At the PBEsol level, a neutral Nb vacancy (site 2 of 4) in Nb7Mo [P4/mmm] (32-atom cell) shows a DOS near E_F (about ±0.4 eV) of 1.203 states/eV per atom.

At the LAK level, PtPdNi2Si3Ge [Pm, No. 6] shows a DOS near E_F (about ±0.4 eV) of 0.292 states/eV per atom.

According to r²SCAN+rVV10, a neutral hydrogen interstitial (H_i) in PdNb2S6 (palladium niobium sulfide) [C2/m, No. 12] (supercell of 27 atoms) has a DOS near E_F (about ±0.4 eV) of 0.168 states/eV per atom.

At the r²SCAN+rVV10 level, Y2BiTe (yttrium bismuth telluride) [R-3m, No. 166] shows a DOS near E_F (about ±0.4 eV) of 0.414 states/eV per atom.

According to LDA, sulfur on the selenium site (SSe) (3-fold site) in Sb3Se4 [R-3m, No. 166] (site fraction 1/16) has a DOS near E_F (about ±0.4 eV) of 0.395 states/eV per atom.

According to r²SCAN+SOC, Hf substituting for Sc in ScGe2 [C2/c] (1 in 10) has a DOS near E_F (about ±0.4 eV) of 0.357 states/eV per atom.

According to SCAN, a neutral niobium antisite on the molybdenum site (NbMo) in Nb-W-Mo compound Nb2WMo [F-43m, No. 216] (supercell of 32 atoms) has a DOS near E_F (about ±0.4 eV) of 0.689 states/eV per atom.

At the PBEsol level, ruthenium on the rhodium site (RuRh) in Ir-Rh-Ga compound Ir2RhGa4 [I4/mmm, No. 139] (site fraction 1/4) shows a DOS near E_F (about ±0.4 eV) of 0.418 states/eV per atom.

At the PBEsol level, a neutral molybdenum antisite on the cobalt site (MoCo) (site 2 of 2) in Mo-Co-Al compound MoCo6Al [P-6m2, No. 187] (supercell of 24 atoms) shows a DOS near E_F (about ±0.4 eV) of 1.273 states/eV per atom, a spin polarisation in the vicinity of the Fermi level of -4.64 %, a net μ_spin per cell of 4.42 Bohr magnetons and a maximum site-projected spin moment of 0.685 Bohr magnetons.

At the r2SCAN level, Hf2Zr2TiN5 (hafnium zirconium titanium nitride) [I4mm, No. 107] shows a DOS near E_F (about ±0.4 eV) of 0.355 states/eV per atom.

According to r²SCAN+D3(BJ), Ba4Ga3Ge (barium gallium germanide) [Pmm2, No. 25] has a DOS near E_F (about ±0.4 eV) of 0.805 states/eV per atom.

At the PBEsol level, a neutral Rb vacancy in Rb2AgBr3Cl [Amm2] (28-atom cell) shows a DOS near E_F (about ±0.4 eV) of 0.336 states/eV per atom.

At the HSE06 level, sulfur on the arsenic site (SAs) in NiAs-type aluminium arsenide [P6_3/mmc, No. 194] (with 8.33% sulfur) shows a DOS near E_F (about ±0.4 eV) of 0.085 states/eV per atom.

At the r2SCAN level, a neutral iron vacancy (VFe) (next to 2 Co, 2 Fe, 6 Ni and 2 Pt) in Fe-Co-Pt-Ni compound Fe3CoPtNi3 [Fmmm, No. 69] (supercell of 32 atoms) shows a DOS near E_F (about ±0.4 eV) of 0.628 states/eV per atom, a spin polarisation in the vicinity of the Fermi level of -58.56 %, a net μ_spin per cell of 51.15 Bohr magnetons and a maximum site-projected spin moment of 3.205 Bohr magnetons.

At the PBEsol level, lead on the aluminum site (PbAl) (next to 6 Al and 6 Nb) in Nb-Al compound Nb3Al5 [P4/mmm, No. 123] (site fraction 1/20) shows a DOS near E_F (about ±0.4 eV) of 0.482 states/eV per atom.

At the rVV10 level, a neutral titanium vacancy (VTi) (site 2 of 2) in NbTi2Mo2S10 (niobium titanium molybdenum sulfide) [Cm, No. 8] (supercell of 30 atoms) (remark: doubtful: the cell, or its vacuum, may be too small for this result) shows a DOS near E_F (about ±0.4 eV) of 0.474 states/eV per atom.